Calculated properties

compound  case  theory  remark  result
reaction Ir(C2H4)2(Cp)* → Ir(cyclo[CCHCHCHCH])(C2H4)2* + H* on Ir(111) precovered with 5.6 NH per nm²  A = 1.61 nm²  harmonic transition-state theory on optB88-vdW//rev-vdW-DF2  the same calculation in rev-vdW-DF2 missed its lab check on clean surfaces' barriers; the layer rearranges into a lower form than its reference; counts from the reactant's rearranged layer; the search may have missed a lower arrangement of the layer; may be too fast, as any rise to the separated fragments isn't counted  log10(kf/s⁻¹) at 200 °C 5.7; log10(kf/s⁻¹) at 300 °C 6.9; log10(kf/s⁻¹) at 400 °C 7.7
reaction Mo(C₆H₆)₂* → Mo(C₆H₆)* + C₆H₆* on Si-terminated tetragonal MoSi₂(112) precovered with 15.7 Si per nm²  A = 1.65 nm²  harmonic transition-state theory on r2SCAN+rVV10//rev-vdW-DF2  the same calculation in rev-vdW-DF2 missed its lab check on clean surfaces' barriers; the search may have missed a lower arrangement of the layer; the layer is metastable; the path may rise further; only an estimate, as no saddle converged; may be too fast, as any rise to the separated fragments isn't counted  log10(kf/s⁻¹) at 200 °C 8.0; log10(kf/s⁻¹) at 300 °C 8.6; log10(kf/s⁻¹) at 400 °C 9.1; common logarithm of the reaction probability per molecule striking the surface from the gas at 300 °C 0.0
reaction Rh(MeCp)(chd)* → Rh(MeCp)* + chd* on Rh(211) precovered with 7.9 NH per nm²  1.78 nm² cell, chd: 1,3-cyclohexadiene  harmonic transition-state theory on RPBE//rev-vdW-DF2  DFT didn't follow the whole path; may be too fast, as any rise to the separated fragments isn't counted; the reactant is unbound in this method, so this means little  log10(kf/s⁻¹) at 200 °C -11.8; log10(kf/s⁻¹) at 300 °C -7.4; log10(kf/s⁻¹) at 400 °C -4.3
dissociation of adsorbed Al(CH₂CHCH₂)(N(CH₃)₂) into adsorbed Al(CH₂CHCH₂) and adsorbed N(CH₃)₂ on Al-terminated Ni₂Al₃(10-11)  -  harmonic transition-state theory on rev-vdW-DF2  this method missed its lab check on barriers  log10(kf/s⁻¹) at 200 °C 4.8; log10(kf/s⁻¹) at 300 °C 6.3; log10(kf/s⁻¹) at 400 °C 7.3; log₁₀(k_−1/s⁻¹), reverse step, per site with θ = 1 for each reacting adsorbate, T = 300 °C 8.0
reaction MoO2(acac)2* → MoO(acac)2* + O* on Mo(110) precovered with 1.7 acac per nm²  1.75 nm² cell, acac: acetylacetonate  harmonic transition-state theory on optB88-vdW//rev-vdW-DF2  the same calculation in rev-vdW-DF2 missed its lab check on clean surfaces' barriers; the saddle has no imaginary mode on a rigid slab; the layer rearranges into a higher form than its reference, and a lower one may exist; the search may have missed a lower arrangement of the layer; may be too fast, as any rise to the separated fragments isn't counted  log10(kf/s⁻¹) at 200 °C 1.8; log10(kf/s⁻¹) at 300 °C 3.7; log10(kf/s⁻¹) at 400 °C 5.0; decadic logarithm of the reactive sticking coefficient at 300 °C in the absence of blocking by the layer 0.0
elementary step SiCl₂OH* + * → SiCl₂* + OH* on Si-terminated Mo₅Si₃(110)  -  harmonic transition-state theory on optB88-vdW//rev-vdW-DF2  the same calculation in rev-vdW-DF2 missed its lab check on barriers  log10(kf/s⁻¹) at 200 °C 7.0; log10(kf/s⁻¹) at 300 °C 8.1; log10(kf/s⁻¹) at 400 °C 8.8; log₁₀(k_−1/s⁻¹), reverse step, per site with θ = 1 for each reacting adsorbate, T = 300 °C 8.3
reaction Ni(tmeda)Cl* + AlH(CH3)2Cl* → Ni(tmeda)(CH3)Cl* + AlH(CH3)Cl* on Al-terminated NiAl(100)  tmeda: tetramethylethylenediamine  harmonic transition-state theory on optB88-vdW//rev-vdW-DF2  the same calculation in rev-vdW-DF2 missed its lab check on barriers; a bond is so stretched that an adsorbate may be little more than its pieces; only an estimate, as no saddle converged  log10 of the forward rate coefficient in s⁻¹ per surface site at 200 °C, for unit coverages of the reactants 3.1; log10 of the forward rate coefficient in s⁻¹ per surface site at 300 °C, for unit coverages of the reactants 4.7; log10 of the forward rate coefficient in s⁻¹ per surface site at 400 °C, for unit coverages of the reactants 5.9; log₁₀(k_−1/s⁻¹), reverse step, per site with θ = 1 for each reacting adsorbate, T = 300 °C 9.1
bond-breaking step CH₃CH₂I* → CH₂CH₂I* + hydrogen adatom on ruthenium (0001) with a preadsorbed CH₂CHCH₂ density of 2.9 nm⁻²  A = 1.02 nm²  harmonic transition-state theory on optB88-vdW//rev-vdW-DF2  the same calculation in rev-vdW-DF2 missed its lab check on clean surfaces' barriers  log10(kf/s⁻¹) at 200 °C 2.4; log10(kf/s⁻¹) at 300 °C 4.1; log10(kf/s⁻¹) at 400 °C 5.3
CH₃CCCCH₂* → CH₃CC* + CH₂C* on the Al/Rh-terminated RhAl(110) surface with 15.8 preadsorbed Al atoms/nm²  A = 1.01 nm²  harmonic transition-state theory on optB88-vdW//rev-vdW-DF2  the same calculation in rev-vdW-DF2 missed its lab check on clean surfaces' barriers; the surface itself rearranges; only an estimate, as no saddle converged  log10(kf/s⁻¹) at 200 °C -0.4; log10(kf/s⁻¹) at 300 °C 1.9; log10(kf/s⁻¹) at 400 °C 3.6; log₁₀(k_−1/s⁻¹), reverse step, per site with θ = 1 for each reacting adsorbate, T = 300 °C 1.6
reaction AlH2(hfac)* → AlH(hfac)* + H* on Al/Cu-terminated θ-CuAl2(101)  hfac: hexafluoroacetylacetonate  harmonic transition-state theory on rev-vdW-DF2  this method missed its lab check on barriers; the barrier may be too low, as DFT didn't follow the whole path  log10(kf/s⁻¹) at 200 °C 9.2; log10(kf/s⁻¹) at 300 °C 9.9; log10(kf/s⁻¹) at 400 °C 10.3; log₁₀(k_−1/s⁻¹), reverse step, per site with θ = 1 for each reacting adsorbate, T = 300 °C 6.9; common logarithm of the reaction probability per molecule striking the surface from the gas at 300 °C 0.0
reaction Co(acac)2* → Co(acac)* + acac* on Si-terminated CoSi2(111) precovered with 2.7 acac per nm²  1.49 nm² cell, acac: acetylacetonate  harmonic transition-state theory on optB88-vdW//rev-vdW-DF2  the same calculation in rev-vdW-DF2 missed its lab check on clean surfaces' barriers; an adsorbed state may be short-lived; the barrier may be far too high, as the path may not begin at the reactant's lowest pose; the layer rearranges into a higher form than its reference, and a lower one may exist; the search may have missed a lower arrangement of the layer; may be too fast, as any rise to the separated fragments isn't counted  log10(kf/s⁻¹) at 200 °C -8.2; log10(kf/s⁻¹) at 300 °C -5.0; log10(kf/s⁻¹) at 400 °C -2.8